crystal	space group	system	method	remark	result
an extra Li atom in hydrogenated amorphous silicon carbonitride (SiCN:H) with 39% H	-	charge 0, mean over cells' lowest sites	PBEsol on r²SCAN geometries	not checked against measurements; the glass is a bond-switching model; charge or spin leaves the guest in some cells; the glass settled further in some cells	insertion energy relative to bulk Li 0.34 eV; formation energy with μ_Li set to the energy of an isolated Li atom -1.34 eV
Si	-	vanadium interstitial defect, net spin 4 μB at charge +1 and 5 μB at charge 0	HISS	the spin is unsure; this level is far from its measurements	mass-weighted structural difference ΔQ = (Σ m$_i$ ΔR_i²)^½ between charge states +1 and 0 0.56 amu^½ Å; largest shift in atomic position between the relaxed +1 and 0 charge states 0.03 Å
a-Si:H (10% H, H$_{12}$Si$_{108}$ cell)	-	one CO molecule, at one cell's lowest site, centred 2.34 Å from the nearest atom of the undisturbed glass, closest contact C to H 2.35 Å	r²SCAN+rVV10	not checked against measurements; a learned potential made the glass; for the intact gas, which may also react with the glass	E(host + dissolved gas) − E(host) − E(free gas) -0.03 eV; zero-point energy (ZPE) contribution to the energy of solution 0.03 eV
amorphous multicomponent oxide with In, Ga and Zn cations in a mole ratio of 3:1:1	-	O atom (bonded to 4 In; 3.09 Å from the defect) at interstitial H (charge +1; as a hydroxyl; nearest metals In at 2.6 Å, In at 2.7 Å, In at 2.8 Å, Ga at 2.8 Å and In at 3.0 Å)	LAK on r²SCAN geometries	such values missed their lab check; a learned potential made the glass; the sign means little, as η is near 1	electric quadrupole coupling constant C_Q of the O-17 nucleus 0.91 MHz
reaction Si(CH3)(N(CH3)2)* → SiN(CH3)2* + CH3* on Mo(110)	-	-	optB88-vdW//rev-vdW-DF2	not checked against measurements	reaction energy at infinite separation of the adsorbed species -0.15 eV
gas-phase reaction RuCp(dmpd) → Ru(dmpd) + Cp	-	dmpd: 2,4-dimethylpentadienyl	ωB97M-V//PBE0-D3(BJ)	not checked against measurements; unsure, as CCSD(T) disagrees	bond dissociation energy at 298 K (as an enthalpy) 528.5 kJ mol⁻¹; ΔG$_r$ at 298 K and 1 bar 461 kJ mol⁻¹; ΔG$_r$ at 500 K and 1 bar 415 kJ mol⁻¹; ΔG$_r$ at 700 K and 1 bar 369 kJ mol⁻¹
ZrCuSn	Pnma	r2SCAN structure, axes b < a < c	DFT-PBEsol	-	(ρ₀λ)_a, constant mean free path 14.1 ×10⁻¹⁶ Ω m²; ρ₀λ product along b (constant mean free path approximation) 28.9 ×10⁻¹⁶ Ω m²; ρ₀λ product along c (constant mean free path approximation) 28.6 ×10⁻¹⁶ Ω m²; ρλ product (constant mean free path, from the direction-averaged conductivity) 21.4 ×10⁻¹⁶ Ω m²
bare CoSi2(111), ending in a Si-Co-Si trilayer	-	F atom (bonded to Si of the surface) of reacted CF3 (split into CF2 (on Co and Si) and F (on Si)), coverage 0.91 per nm²	PBEsol ΔSCF on r²SCAN+rVV10 geometries	its lab check passed, but had no case like this; other products may be lower	F 1s BE (vs. E$_F$, one-point calibration to experiment) 684.62 eV
gas-phase dissociative ionization e⁻ + AlMe2(OEt) → AlMe2 + OEt⁺ (rearranged) + 2 e⁻	-	-	CCSD(T)//ωB97X-D3(BJ)	not checked against measurements	minimum energy thermochemically required for the reaction at 0 K 11.40 eV
Pd_5/AlN(10-10) (clean surface)	-	unreacted with the surface	rev-vdW-DF2	the same calculation in r2SCAN+rVV10 missed its lab check; a larger cell may hold a lower, longer shape	energy of the heaped or upright form less the flat-lying form 0.10 eV
Al$_3$Sc	Pm-3m	$\mathrm{Mo_{Sc}}$ center	r²SCAN + defect scattering theory	not checked against measurements	Δρ$_0$/c in the dilute limit 14.3 μΩ cm per at.%
low-density amorphous InGaZnO$_4$ (5.24 g/cm³)	-	O atom (neighbours Ga at 1.82 Å (which has 4 O), Ga at 1.87 Å (3 O), In at 2.24 Å (6 O); 3.09 Å from the defect) at an O vacancy (charge +1; the missing O was bonded to 2 Ga and 1 Zn; nearest metals Zn at 1.8 Å, Ga at 1.8 Å, Ga at 2.8 Å, Ga at 3.7 Å and In at 3.9 Å)	LAK on r²SCAN geometries	not checked against measurements; a learned potential made the glass; this form is never the stable one in HSE06	¹⁷O isotropic hfcc -50.9 MHz; ¹⁷O HFC tensor principal value of least magnitude -39.8 MHz; oxygen-17 principal hyperfine parameter A of intermediate magnitude -39.9 MHz; ¹⁷O hyperfine coupling A$_{zz}$ (largest-magnitude principal value) -73.1 MHz
clean RuAl(110)	-	N atom (bonded to 2 C and Si) of intact adsorbed SiH3(NiPr2), coverage 1.00 per nm²	PBEsol ΔSCF on r²SCAN+rVV10 geometries	its lab check passed, but had no case like this; at best metastable, as a reacted form is lower	N 1s BE (vs. E$_F$, one-point calibration to experiment) 398.53 eV
amorphous multicomponent oxide with In, Ga and Zn cations in a mole ratio of 5:1:6	-	In atom (neighbours O at 2.12, 2.14, 2.16, 2.16 and 2.22 Å; nearest metal Zn at 3.05 Å; 2.89 Å from the defect) at interstitial H (charge +1; as a hydroxyl; nearest metals Zn at 2.6 Å, Ga at 2.7 Å, Zn at 2.8 Å, Zn at 2.8 Å and In at 2.9 Å)	r²SCAN ΔSCF	not checked against measurements; a learned potential made the glass; without the cell's charged background, about 0.2 eV higher per unit of positive charge	XPS chemical shift ΔE$_b$ of the In 3d level relative to its mean in the defect-free film 0.94 eV
ethanol vapor adsorbed on unpassivated Al(111)	-	coverage 0.91 per nm², intact	vdW-DF2	-	d$_{min}$(O_ads-Al_surf) 2.14 Å
the gas-phase reaction Ru(CO)4(py) → Ru(CO)4 + pyridine	-	py: pyridine	r²SCAN-D4//PBE0-D3(BJ)	this method missed its lab check	bond dissociation energy at 298 K (as an enthalpy) 114.5 kJ mol⁻¹
polar orthorhombic (Pca21) HfO2	-	(011) film at +1% biaxial strain, single domain, axis 1 the long one and 3 along the polarization as counted from fluorite	r²SCAN+rVV10	not checked against measurements	d33,f (clamped film, out-of-plane) -1.95 pm/V
Al4/4H-SiC(0001):H (one H on each top-layer Si)	-	lowest form found, unreacted with the surface	DFT-PBEsol	the same calculation in r2SCAN+rVV10 missed its lab check; a larger cell may hold a lower, longer shape	energy gain per atom on clustering of isolated adatoms (positive if clustering is favorable) 1.35 eV; single-atom removal energy, referenced to an isolated adatom on the surface 2.41 eV; energy per atom relative to the bulk metal 1.89 eV; binding energy per atom relative to free atoms (positive = bound) 1.92 eV; fragmentation energy into adsorbed clusters of 2 and 2 atoms 3.00 eV
gas-phase Ru(CO)(NH$_3$) fragmentation yielding Ru(CO) and NH$_3$	-	-	r²SCAN-D4//ωB97X-D3(BJ)	not checked against measurements	D_0 1.25 eV
second intermediate in the cleavage of the Si–O bond of the SiO$_2$ cluster model Si(OSiH$_3$)$_3$-OH by NH$_2$O⁻ in aqueous solution	-	3 further explicit waters, etchant at 1 mol/L, associative path; at this point: adduct	B3LYP-D4/C-PCM	-	silicon–oxygen separation along the bond to the leaving group 1.769 Å
strontium and tin co-doped zinc blende GaN, 8.33 at.% Sr and 8.33 at.% Sn on the cation sublattice	-	stress-free, one quasi-random Ga40Sr4Sn4N48 cell	DFT (LDA)	not checked against measurements	energy referenced to the wurtzite polymorph 13.6 meV per formula unit
amorphous Si$_3$N$_4$ film surface with NH$_2$ and NH site densities of 4.3 and 4.3 nm⁻², respectively	-	tetrakis(dimethylamido)hafnium adsorbed on a full inhibitor layer of 2,2,6,6-tetramethyl-3,5-heptanedione (enol) (bound by Hthd + NH2* → C11H19O2* + NH3; 1.7 per nm²), less one molecule per cell,, 1.16 nm² cell	r²SCAN+rVV10	one patch of a glass that a learned potential made; the reference layer relaxed to a lower form; the slab has a lower form	shortest H–H distance between the molecule and the surface 2.06 Å; vertical distance of the precursor's Hf above the undisturbed layer's highest heavy atom -0.3 Å; net Bader charge of the adsorbed molecule 0.00 e
gas-phase dissociative electron attachment e⁻ + Sn(OH)(dmap) → Sn(dmap)⁻ (rearranged) + OH	-	dmap: 1-dimethylamino-2-propoxo	PBE0-D3(BJ)//ωB97X-D3(BJ)	not checked against measurements	minimum energy thermochemically required for the reaction at 0 K 3.64 eV
gas-phase reaction of PtCl2(CO)2 with HCl giving the oxidative-addition product PtHCl3(CO)2	-	-	PW6B95-D3(BJ)//ωB97X-D3(BJ)	the same calculation in ωB97M-V missed its lab check on activation energies	enthalpy of activation at 298 K (singlet pathway, from separated reactants) 204.0 kJ mol⁻¹